Calculated properties

LDA run on CGa4Cl6O (space group R3m) finished: m_h* (harmonic average over directions) = 1.172 m0
PBEsol run on Ga3Al5PAs7 (space group R3m), at 4.5 GPa finished: m_h* (harmonic average over directions) = 0.238 m0
HSE06+D3(BJ) run on C5H10CdN4O4S2 (space group No. 19) (remark: doubtful) finished: m_h* (harmonic average over directions) = 6.019 m0
LMBJ run on Pb3ZnTe4 (space group No. 215) finished: m_h* (harmonic average over directions) = 0.490 m0
PBEsol+D3 run on C16F8I2 (space group P21/c), at 2 GPa (remark: doubtful) finished: m_h* (harmonic average over directions) = 2.719 m0
PBEsol run on ordered Mg0.4Zn0.6S (space group No. 44), uniaxial [010] strain of -0.5% finished: m_h* (harmonic average over directions) = 0.505 m0, E_strain = 0.128 meV per atom, uniaxial stress (tension positive) = -0.358 GPa
rVV10 run on C8H6S2 (space group No. 14), uniaxial [001] strain of +0.75% finished: m_h* (harmonic average over directions) = 3.772 m0, E_strain = 0.043 meV per atom, uniaxial stress (tension positive) = 0.096 GPa
HSE06+D3(BJ) run on C2H4N2S2 (space group No. 14), at 4 GPa (remark: doubtful) finished: m_h* (harmonic average over directions) = 2.329 m0
PBEsol run on MgHfTiO5 (space group No. 36), under biaxial strain of +2.4% in the (001) plane finished: m_h* (harmonic average over directions) = 0.993 m0, E_strain = 14.57 meV per atom, mean in-plane stress σ_∥ (positive = tensile) = 7.944 GPa
OFR2 run on YAlCO (space group No. 186) finished: m_h* (harmonic average over directions) = 0.625 m0, median optical transition energy = 5.362 eV
mTASK run on MnNiTe2O8 (space group No. 164) (remark: doubtful) finished: m_h* (harmonic average over directions) = 0.616 m0
WC run on Mg2HgBeTe4 (space group No. 156) finished: m_h* (harmonic average over directions) = 0.228 m0